First-principles data

optB88-vdW run on AuLaO2 (space group Pnnm, no. 58), +1.5% biaxial strain in the (010) plane, other dimensions held finished: CBM effective mass = 0.47 m_e
rev-vdW-DF2 run on alpha-nitrogen (space group Pa-3, no. 205), +1.5% shear strain between [001] and [110] finished: CBM effective mass = 1.79 m_e
TASK run on RbNa2Ag3P2 (space group R-3m) finished: CBM effective mass = 0.25 m_e
LDA run on C22H12S4 (space group P-1, no. 2), at 2 GPa finished: CBM effective mass = 3.15 m_e